| Crystal | Case | Functional | Remark | Result |
|---|---|---|---|---|
| V_Ga near the interface of SiO2 with the (1-100) face of GaN | 1.5 Å into the GaN from interface 2, at a site bonded to 4 N | HISS | one site in one model; not converged with the cell's size; the same calculation in HSE06 missed its lab check | thermodynamic charge transition level ε(-2/-3) referenced to the GaN valence band maximum 3.19 eV |
| C on N's site with added H near the interface of Al2O3 on GaN(0001) | 1.5 Å into the GaN from interface 1, the Ga face, (0001), of GaN against Al2O3 | DFT (r2SCAN) | one site in one model; a metastable level in HSE06; its depth differs with its charge; the same calculation in HSE06 missed its lab check | thermodynamic charge transition level ε(+1/0) referenced to the GaN valence band maximum 0.03 eV |
| H_i near the Al2SiO5/GaN(0001) interface | 2.3 Å into the amorphous Al2SiO5 from interface 2, the N face, (000-1), of GaN against Al2SiO5, bonded to 2 O at charge +1, bonded to 1 Al at charge -1 | hybrid DFT (HSE06) | one site in one model; one charge is only metastable; the H stays a proton, with its electrons on the stack's own atoms; this method missed its lab check | thermodynamic charge transition level ε(+1/0) referenced to the GaN valence band maximum 4.29 eV; trap level (+1/0) below E_C of GaN -1.08 eV; (+1/0) charge transition level above the VBM of amorphous Al2SiO5 5.20 eV; E_C − E_t (+1/0, a-Al2SiO5) 0.51 eV |
| gallium on the silicon site near the interface of Si3N4 on polar-face GaN | 1.7 Å into the amorphous Si3N4 from interface 1, the Ga face, (0001), of GaN against Si3N4, at a site bonded to 4 N | hybrid DFT (HSE06) | one site in one model; the glass itself may hold the carrier; this method missed its lab check | thermodynamic charge transition level ε(0/-1) referenced to the GaN valence band maximum 0.81 eV; trap level (0/-1) below E_C of GaN 2.40 eV; (0/-1) charge transition level above the VBM of amorphous Si3N4 0.33 eV; E_C − E_t (0/-1, a-Si3N4) 4.11 eV |